Computed values

Formula  System  Functional  Remark  ¹¹⁵In quadrupolar coupling constant C_Q [MHz]
InGaZnO4 with an amorphous structure  In atom (bonded to 5 O; to 6 O without the defect; 2.19 Å from the defect) at an O vacancy (charge +2; the missing O was bonded to 3 In and 1 Ga; nearest metals Ga at 2.2 Å, In at 2.2 Å, In at 2.3 Å, In at 2.6 Å and Ga at 3.4 Å)  LAK on r2SCAN geometries  such values missed their lab check, which had only other elements; a learned potential made the glass  193